DFT results

With r2SCAN+rVV10, we obtain for a C atom (bonded to 2 H and 2 C; C-C 1.52 to 1.53 Å) of intact adsorbed HexSH on Mo(110), with half a layer of O in threefold hollows (2×1) (coverage 0.89 per nm²) (remark: at best metastable, as a reacted form is lower) a bond length C-H of 1.10 Å and a height above the adsorbate-free surface's top heavy atom of 3.5 Å. With r2SCAN+rVV10, we obtain for Hf0.5Zr0.5O2:Gd (Pca2₁, 6.25% cation-site substitution, 1.56% of O sites vacant for charge balance) ((111) film at +1% biaxial strain, one quasi-random Hf15Zr15Gd2O63 cell) (remark: not checked against measurements) a lattice constant a of 5.286 Å, a lattice constant b of 5.081 Å and a lattice constant c of 5.114 Å. Calculations on F interstitial in amorphous In-Ga-O (In:Ga = 3:1) (at a site where it rests at charge -1 as a fluoride ion, with F bonded to Ga at 2.02 Å, In at 2.22 Å, Ga at 2.33 Å, Fermi level at the conduction band minimum, against ½F2) with HSE06 hybrid DFT (remark: a learned potential made the glass; not checked against measurements; one site in one model) yield a formation energy (charge -1) of -2.17 eV. With RPBE, we obtain for the N-terminated rock-salt TiN(111) / fcc Ir(111) junction (listed from the bottom up, matched at 13:16 surface cells, strained by up to 0.4%, each crystal's close-packed rows turned from the last one's by 14°) (remark: the same calculation in r2SCAN missed its lab check; an idealized interface) a work of adhesion (between the lower TiN and the upper Ir) of 1.17 J/m². With ωB97M(2)//PBE0-D3(BJ), we obtain for the gas-phase reaction Zn(thd)2 → Zn(thd) + thd (thd: 2,2,6,6-tetramethyl-3,5-heptanedionato) (remark: not checked against measurements) a bond dissociation enthalpy at 298 K of 431.3 kJ/mol. With r2SCAN+rVV10 with HSE06 band edges, we obtain for interstitial W in monoclinic As2Se3 (space group P21/c) (remark: a lower state may be missing) a lowest stable charge of -2 e. Calculations on the aqueous half-reaction [Ce(H2O)9]⁴⁺ + e⁻ ⇌ [Ce(H2O)8]³⁺ + H2O with ωB97M-V/SMD//B3LYP-D4 with 12 explicit outer waters (remark: the method's mean absolute error on like measurements is 0.19 V) yield a standard reduction potential vs SHE of 2.06 V. With HSE06 hybrid DFT, we obtain for monoclinic P21/c HfO2 with 9.38% cation-site Ba doping and 4.69% of O sites vacant for charge compensation (stress-free, one quasi-random Hf29Ba3O61 cell) (remark: not checked against measurements) a shortest edge of the pseudocubic cell of 5.155 Å, a middle edge of the pseudocubic cell of 5.225 Å and a longest edge of the pseudocubic cell of 5.365 Å. Calculations on a copper dopant on an yttrium site (Cu(Y)) in monoclinic YAl3N4 (space group #8) (an ordered alloy, with the pure elements as reservoirs) with HSE06 hybrid DFT (remark: not converged with the cell's size; a hybrid suits this metal reservoir poorly; not checked against measurements) yield a formation energy with Fermi level at valence band top (charge +4) of 1.34 eV. Calculations on the gas-phase reaction HfBr4 + NH3 → HfBr3(NH2) + HBr with transition-state theory on r2SCAN-D4//PBE0-D3(BJ) (remark: not checked against measurements; the saddle lies below the separated products; the barrier from the reactants' complex may be much higher) yield a log10 of the rate per molecule in s⁻¹ under 100 Pa of the co-reactant (200 °C) of -3.9, a log10 of the rate per molecule in s⁻¹ under 100 Pa of the co-reactant (300 °C) of -2.6 and a log10 of the rate per molecule in s⁻¹ under 100 Pa of the co-reactant (400 °C) of -1.7. Calculations on the 180° domain boundary on (31-40) in wurtzite MgTe (an IDB* with a kink every 3½ cells, whose step moves those kinks) with HSE06 on r2SCAN+rVV10 geometries (remark: not checked against measurements; small changes of the gap are unreliable) yield a theoretical band gap (of a single domain, on the supercell's k-mesh) of 3.32 eV, a theoretical band gap (with the walls, on the supercell's k-mesh) of 3.27 eV, a valence band edge relative to a single domain's of 0.06 eV and a conduction band edge relative to a single domain's of 0.02 eV. Calculations on the gas-phase dissociative electron attachment e⁻ + HfCl(NH2)3 → Hf(NH2)3 + Cl⁻ with CCSD(T)//ωB97X-D3(BJ) (remark: not checked against measurements) yield a thermochemical threshold energy at 0 K of 1.95 eV.